Relaxed structures from a DFT study of Ir on Zn's site in MgZn3Se4 (P-43m)

They can include metastable forms and reference structures, such as a clean host or a free molecule. Learned potentials proposed many of the starting structures, and made any amorphous part.

A periodic cell (IrMg6Se24Zn17, charge +3), relaxed in HSE06 with forces of up to 0.22 eV/Å left:
48
Lattice="-5.7376 -5.7376 5.7376 -5.7376 5.7376 5.7376 -5.7376 0 -11.4751" pbc="T T T"
Se -7.173 1.563 -7.275
Zn -8.521 -2.716 -5.815
Mg -5.652 0.008 -5.718
Zn -8.71 3.017 -5.642
Se -7.171 -1.444 -4.276
Se -10.024 1.479 -4.284
Se -10.071 -4.161 -4.17
Se -12.92 -1.534 -4.181
Zn -8.507 0.105 -2.99
Ir -11.492 -2.834 -2.852
Zn -2.876 -0.02 -2.859
Zn -11.484 2.888 -2.859
Zn -5.745 2.873 -2.816
Zn -14.46 0.104 -2.73
Se -7.164 -4.242 -1.478
Se -10.048 -1.531 -1.537
Se -4.266 -1.458 -1.455
Se -7.234 1.464 -1.453
Se -10.018 4.253 -1.453
Se -12.946 1.482 -1.433
Mg -5.75 -0.008 -0.017
Mg -0.102 0.01 0.003
Zn -8.608 2.867 0.031
Zn -8.494 -3.009 0.119
Mg -11.524 0.038 0.055
Se -10.026 -4.25 1.509
Se -7.219 -1.451 1.46
Se -12.952 -1.44 1.501
Se -9.992 1.441 1.458
Se -4.328 1.495 1.494
Se -7.225 4.277 1.475
Zn -2.964 -0.064 2.725
Zn -5.746 -2.865 2.833
Zn -8.615 -0.011 2.878
Zn -11.401 2.876 2.856
Zn -5.826 2.874 2.898
Zn -14.267 -0.063 3.031
Se -7.202 -4.249 4.248
Se -10.014 -1.448 4.297
Se -4.282 -1.439 4.259
Se -7.237 1.442 4.296
Se -4.324 4.295 4.296
Zn -8.736 -3.009 5.635
Mg -5.712 0.038 5.702
Zn -8.621 2.868 5.724
Mg -11.483 -0.007 5.775
Se -9.995 1.464 7.207
Se -7.212 4.252 7.21

A periodic cell (IrMg6Se24Zn17, charge +2, net moment 1 μB), relaxed in DD-RSH-CAM:
48
Lattice="-5.7376 -5.7376 5.7376 -5.7376 5.7376 5.7376 -5.7376 0 -11.4751" pbc="T T T"
Se -7.198 -1.459 -10.003
Se -7.268 1.586 -7.283
Zn -8.495 -2.77 -5.807
Mg -5.681 0.064 -5.805
Mg -11.528 -5.674 -5.678
Mg -11.48 -0.048 -5.712
Zn -8.715 2.969 -5.676
Se -7.111 -1.42 -4.336
Se -10.034 1.438 -4.291
Se -9.936 -4.16 -4.195
Se -12.978 -1.572 -4.141
Zn -8.509 0.046 -2.987
Ir -11.476 -2.905 -2.881
Zn -2.866 -0.016 -2.873
Zn -11.472 2.872 -2.874
Zn -14.442 0.051 -2.758
Zn -5.73 2.861 -2.849
Se -9.983 -1.582 -1.603
Se -4.263 -1.47 -1.468
Se -12.913 1.441 -1.455
Se -7.219 1.449 -1.473
Se -10.011 4.278 -1.479
Zn -8.509 -2.988 0.042
Mg -11.472 -0.049 -0.033
Mg -5.754 -0.026 -0.036
Zn -8.609 2.863 0.001
Se -7.208 -1.467 1.437
Se -10 1.401 1.41
Se -10.016 -4.268 1.461
Se -12.928 -1.462 1.453
Se -4.356 1.461 1.469
Se -7.208 4.266 1.459
Zn -5.74 -2.873 2.841
Zn -2.96 -0.042 2.768
Zn -11.399 2.862 2.82
Zn -8.604 -0.018 2.864
Zn -5.806 2.862 2.907
Zn -14.242 -0.046 2.965
Se -7.192 -4.266 4.269
Se -10.004 -1.465 4.292
Se -4.28 -1.458 4.28
Se -7.208 1.402 4.317
Se -12.851 1.463 4.259
Se -4.363 4.317 4.328
Zn -8.7 -2.985 5.686
Zn -8.599 2.865 5.726
Mg -11.456 -0.026 5.767
Se -9.992 1.454 7.2

A periodic cell (IrMg6Se24Zn17, charge +1, net moment 2 μB), relaxed in DD-RSH-CAM:
48
Lattice="-5.7376 -5.7376 5.7376 -5.7376 5.7376 5.7376 -5.7376 0 -11.4751" pbc="T T T"
Se -7.186 -1.427 -9.995
Se -9.975 -1.427 -7.221
Se -7.24 1.617 -7.175
Zn -8.503 -2.802 -5.83
Mg -5.71 0.068 -5.764
Mg -11.478 -0.055 -5.733
Zn -8.715 2.936 -5.644
Se -9.978 -4.125 -4.301
Se -7.144 -1.436 -4.316
Se -10.047 1.409 -4.254
Ir -11.478 -2.857 -2.867
Zn -8.588 -0.046 -2.899
Zn -2.869 -0.032 -2.87
Zn -11.476 2.873 -2.868
Zn -5.776 2.865 -2.863
Zn -14.367 -0.045 -2.836
Se -7.149 -4.267 -1.458
Se -4.268 -1.475 -1.45
Se -12.907 1.411 -1.483
Se -7.236 1.433 -1.472
Se -10.03 4.312 -1.479
Se -9.977 -1.599 -1.433
Mg -11.479 -0.052 0
Mg -5.75 -0.013 -0.019
Zn -8.622 2.875 -0.022
Zn -8.516 -2.951 0.091
Se -10.009 1.432 1.423
Se -10.02 -4.275 1.495
Se -7.175 -1.456 1.481
Se -12.978 -1.429 1.486
Se -4.327 1.469 1.456
Se -7.208 4.261 1.45
Zn -2.876 0.058 2.827
Zn -11.432 2.866 2.842
Zn -5.699 -2.872 2.862
Zn -8.608 0.001 2.868
Zn -14.339 0.059 2.909
Zn -5.782 2.863 2.893
Se -7.193 -4.276 4.241
Se -10.04 -1.455 4.257
Se -7.204 1.43 4.315
Se -4.336 4.3 4.316
Zn -8.698 -2.954 5.642
Mg -5.768 -5.671 5.764
Mg -11.466 -0.013 5.757
Zn -8.592 2.875 5.756
Se -7.244 -1.604 7.178
Se -9.978 1.433 7.208

A periodic cell (IrMg6Se24Zn17, net moment 3 μB), relaxed in DD-RSH-CAM with forces of up to 0.14 eV/Å left:
48
Lattice="-5.7376 -5.7376 5.7376 -5.7376 5.7376 5.7376 -5.7376 0 -11.4751" pbc="T T T"
Se -10.024 -1.466 -7.187
Se -7.216 1.458 -7.195
Zn -8.594 -2.865 -5.74
Mg -11.476 -0.005 -5.727
Mg -5.73 0.007 -5.749
Zn -8.622 2.872 -5.735
Se -10 -4.279 -4.28
Se -7.183 -1.458 -4.284
Se -10.02 1.457 -4.272
Ir -11.477 -2.867 -2.869
Zn -8.592 0.002 -2.879
Zn -2.87 -0.002 -2.869
Zn -11.475 2.87 -2.869
Se -7.194 -4.282 -1.464
Se -9.996 -1.456 -1.458
Se -4.28 -1.457 -1.456
Se -12.933 1.458 -1.465
Se -7.191 1.463 -1.467
Se -10.012 4.279 -1.462
Zn -8.592 -2.872 0
Mg -11.478 -0.005 -0.009
Mg -5.741 0 0
Mg -0.012 0.007 0.013
Zn -8.606 2.865 -0.004
Se -10.009 -4.279 1.451
Se -12.93 -1.467 1.45
Se -7.195 -1.457 1.466
Se -1.466 -1.46 1.464
Se -10.02 1.456 1.452
Se -4.284 1.456 1.465
Se -7.2 4.279 1.456
Zn -11.469 -2.872 2.858
Zn -5.745 -2.872 2.878
Zn -14.333 -0.007 2.865
Zn -8.608 0.003 2.868
Zn -2.882 -0.008 2.873
Zn -11.47 2.866 2.866
Zn -5.745 2.867 2.87
Se -7.205 -4.278 4.286
Se -10.022 -1.456 4.272
Se -7.195 1.456 4.285
Se -4.295 4.28 4.286
Zn -8.624 -2.872 5.736
Mg -11.476 0.001 5.74
Zn -8.609 2.865 5.739
Se -7.221 -1.457 7.196
Se -10.023 1.463 7.204
Zn -8.622 0.002 8.617

A periodic cell (IrMg6Se24Zn17, charge -1, net moment 2 μB), relaxed in DD-RSH-CAM with forces of up to 0.12 eV/Å left:
48
Lattice="-5.7376 -5.7376 5.7376 -5.7376 5.7376 5.7376 -5.7376 0 -11.4751" pbc="T T T"
Se -7.21 -1.403 -9.989
Se -7.362 1.498 -7.086
Zn -8.499 -2.817 -5.807
Mg -5.743 0.096 -5.793
Mg -11.476 -5.643 -5.68
Mg -11.514 -0.07 -5.659
Zn -8.714 2.917 -5.674
Se -9.841 -4.249 -4.396
Se -7.135 -1.416 -4.297
Se -12.89 -1.565 -4.188
Se -10.056 1.444 -4.24
Ir -11.471 -3.251 -2.878
Zn -14.31 -0.069 -2.881
Zn -8.645 -0.071 -2.856
Zn -2.871 0.004 -2.869
Zn -11.475 2.894 -2.87
Zn -5.735 2.854 -2.885
Se -10.067 -1.566 -1.549
Se -4.276 -1.459 -1.453
Se -12.894 1.445 -1.5
Se -7.218 1.453 -1.483
Se -10.008 4.333 -1.482
Se -7.172 -4.258 -1.45
Mg -11.441 -0.07 -0.075
Zn -8.622 -2.81 -0.042
Mg -5.751 0.013 -0.008
Zn -8.622 2.883 -0.029
Se -9.987 -4.261 1.448
Se -10.024 1.444 1.421
Se -12.912 -1.464 1.453
Se -7.191 -1.452 1.467
Se -4.306 1.478 1.45
Se -7.203 4.277 1.456
Zn -14.301 0.042 2.831
Zn -11.467 2.868 2.844
Zn -5.743 -2.882 2.885
Zn -8.609 0.016 2.87
Zn -2.912 0.047 2.912
Zn -5.748 2.866 2.894
Se -7.229 -4.262 4.29
Se -10.027 -1.451 4.273
Se -4.305 -1.46 4.285
Se -7.194 1.443 4.318
Se -4.345 4.321 4.297
Mg -11.468 0.014 5.749
Zn -8.595 -2.811 5.779
Zn -8.593 2.884 5.767
Se -9.999 1.455 7.221

A periodic cell (IrMg6Se24Zn17, charge -2, net moment 1 μB), relaxed in DD-RSH-CAM:
48
Lattice="-5.7376 -5.7376 5.7376 -5.7376 5.7376 5.7376 -5.7376 0 -11.4751" pbc="T T T"
Se -7.2 -1.388 -9.993
Zn -8.541 0.15 -8.539
Se -7.063 1.698 -7.355
Se -9.934 -1.404 -7.167
Zn -8.539 -2.952 -5.774
Mg -5.822 0.142 -5.815
Zn -8.523 2.917 -5.844
Mg -11.438 -5.629 -5.656
Mg -11.452 -0.045 -5.626
Se -7.186 -1.434 -4.356
Se -9.989 1.597 -4.374
Se -10.058 -4.091 -4.228
Se -4.335 1.429 -4.191
Zn -9.386 -0.662 -3.48
Ir -11.272 -2.193 -2.979
Zn -5.785 -2.808 -2.86
Zn -11.434 2.912 -2.894
Zn -2.9 -0.019 -2.831
Zn -5.861 2.882 -2.825
Se -12.875 1.419 -1.54
Se -7.314 1.44 -1.545
Se -7.192 -4.273 -1.441
Se -4.32 -1.435 -1.397
Se -10.039 4.354 -1.446
Se -9.793 -1.453 -1.157
Zn -8.576 2.874 -0.065
Mg -11.431 -0.009 -0.003
Mg -5.867 0.08 -0.04
Zn -8.539 -2.968 0.178
Se -12.971 -1.379 1.459
Se -10.03 1.539 1.476
Se -4.349 1.452 1.468
Se -7.213 4.303 1.468
Se -7.165 -1.423 1.552
Zn -14.427 0.103 2.821
Zn -8.62 0.074 2.885
Zn -5.747 2.909 2.899
Zn -5.696 -2.797 2.952
Se -10.067 -1.419 4.234
Se -7.203 -4.274 4.276
Se -7.179 1.482 4.321
Zn -8.725 -2.909 5.671
Mg -11.47 0.021 5.756
Zn -8.59 2.908 5.767
Se -7.354 -1.469 7.032
Se -10.036 1.515 7.216
Zn -8.599 -0.024 8.539
Se -10.044 -1.372 10.021

A periodic cell (IrMg6Se24Zn17, charge -3), relaxed in DD-RSH-CAM:
48
Lattice="-5.7376 -5.7376 5.7376 -5.7376 5.7376 5.7376 -5.7376 0 -11.4751" pbc="T T T"
Zn -8.526 0.196 -8.509
Se -7.036 1.724 -7.299
Se -9.955 -1.336 -7.115
Mg -5.808 0.119 -5.796
Zn -8.527 2.919 -5.804
Zn -8.596 -2.89 -5.671
Mg -11.382 -5.633 -5.642
Mg -11.524 0.014 -5.614
Se -10.039 1.64 -4.369
Se -7.212 -1.378 -4.3
Se -10.064 -4.111 -4.172
Se -4.299 1.399 -4.175
Zn -9.476 -0.618 -3.404
Zn -11.467 2.961 -2.884
Zn -2.869 -0.027 -2.798
Zn -5.8 2.914 -2.835
Ir -11.329 -2.067 -2.704
Se -7.266 1.494 -1.542
Se -12.989 1.581 -1.538
Se -10.016 4.365 -1.456
Se -4.334 -1.455 -1.427
Se -9.536 -1.472 -1.079
Mg -11.728 -0.451 -0.695
Mg -5.866 0.068 -0.054
Zn -8.64 2.814 -0.036
Zn -8.43 -3.087 0.199
Se -10.16 1.417 1.311
Se -12.897 -1.382 1.41
Se -1.489 -1.347 1.469
Se -4.338 1.456 1.463
Se -7.225 4.283 1.47
Se -7.133 -1.424 1.573
Zn -14.376 0.072 2.764
Zn -8.695 0.111 2.772
Zn -11.486 2.869 2.778
Zn -5.748 2.903 2.901
Zn -5.677 -2.759 2.996
Se -7.17 -4.271 4.307
Se -9.984 -1.429 4.254
Se -12.851 1.39 4.261
Se -7.237 1.487 4.286
Zn -8.629 -2.869 5.754
Mg -11.44 -0.033 5.757
Zn -8.613 2.923 5.764
Se -7.302 -1.442 7.177
Se -10.076 1.54 7.209
Zn -8.609 0.044 8.554
Se -10.036 -1.379 10.01

A periodic cell (IrMg6Se24Zn17, charge +3, net moment 2 μB), relaxed in DD-RSH-CAM with forces of up to 0.11 eV/Å left:
48
Lattice="-5.7376 -5.7376 5.7376 -5.7376 5.7376 5.7376 -5.7376 0 -11.4751" pbc="T T T"
Se -7.191 -1.454 -9.999
Se -7.282 1.628 -7.316
Zn -8.491 -2.733 -5.832
Mg -5.68 0.061 -5.765
Mg -11.481 -0.023 -5.723
Zn -8.739 3.002 -5.629
Se -7.142 -1.415 -4.308
Se -10.052 1.447 -4.28
Se -9.935 -4.111 -4.127
Se -13.014 -1.58 -4.102
Zn -8.504 0.097 -2.978
Ir -11.487 -2.869 -2.868
Zn -2.873 -0.011 -2.857
Zn -11.482 2.881 -2.86
Zn -5.744 2.871 -2.82
Se -9.978 -1.585 -1.606
Se -7.144 -4.236 -1.476
Se -4.269 -1.454 -1.452
Se -10.038 4.284 -1.455
Se -12.919 1.451 -1.441
Se -7.227 1.467 -1.442
Mg -11.495 -0.021 0.007
Mg -5.75 -0.007 -0.022
Mg -0.072 0.061 0.049
Zn -8.621 2.876 0.023
Zn -8.499 -2.992 0.107
Se -10.004 1.413 1.427
Se -10.037 -4.255 1.489
Se -12.937 -1.451 1.476
Se -7.209 -1.438 1.45
Se -4.341 1.5 1.496
Se -7.222 4.282 1.472
Zn -2.981 -0.067 2.745
Zn -5.749 -2.859 2.834
Zn -11.394 2.876 2.834
Zn -8.617 -0.013 2.877
Zn -5.835 2.874 2.919
Zn -14.238 -0.072 3.018
Se -7.187 -4.25 4.269
Se -10.027 -1.439 4.301
Se -4.293 -1.445 4.283
Se -7.228 1.413 4.327
Se -4.361 4.321 4.331
Zn -8.734 -2.989 5.641
Zn -8.608 2.877 5.733
Mg -11.483 -0.007 5.777
Se -10.008 1.471 7.198
Zn -8.74 0.103 8.74

A periodic cell (IrMg6Se24Zn17, charge +3), relaxed in DD-RSH-CAM with forces of up to 0.11 eV/Å left:
48
Lattice="-5.7376 -5.7376 5.7376 -5.7376 5.7376 5.7376 -5.7376 0 -11.4751" pbc="T T T"
Se -7.165 1.58 -7.288
Zn -8.529 -2.719 -5.816
Mg -11.444 0.029 -5.766
Mg -5.657 0.009 -5.718
Zn -8.703 3.015 -5.641
Se -7.171 -1.435 -4.285
Se -10.027 1.469 -4.291
Se -12.934 4.255 -4.273
Se -10.074 -4.15 -4.158
Se -12.904 -1.547 -4.157
Zn -8.512 0.103 -2.982
Ir -11.49 -2.842 -2.854
Zn -2.877 -0.013 -2.86
Zn -11.484 2.877 -2.859
Zn -5.749 2.879 -2.809
Zn -14.458 0.104 -2.735
Se -10.07 -1.547 -1.558
Se -7.168 -4.242 -1.471
Se -4.274 -1.45 -1.447
Se -12.944 1.473 -1.425
Se -7.226 1.455 -1.442
Se -10.034 4.256 -1.444
Mg -11.527 0.029 0.048
Mg -5.747 -0.004 -0.01
Mg -0.098 0.011 0.002
Zn -8.608 2.866 0.03
Zn -8.51 -3.001 0.114
Se -7.215 -1.444 1.448
Se -10.042 -4.254 1.503
Se -12.948 -1.431 1.498
Se -10.003 1.43 1.45
Se -4.322 1.494 1.489
Se -7.219 4.287 1.466
Zn -2.952 -0.063 2.725
Zn -5.742 -2.86 2.826
Zn -8.615 -0.016 2.878
Zn -11.406 2.878 2.858
Zn -5.821 2.878 2.896
Zn -14.276 -0.063 3.034
Se -7.187 -4.254 4.252
Se -10.016 -1.442 4.308
Se -4.285 -1.43 4.26
Se -7.225 1.43 4.304
Se -4.326 4.303 4.307
Zn -8.72 -3.001 5.639
Zn -8.621 2.866 5.724
Mg -11.486 -0.003 5.767
Se -10.003 1.456 7.196
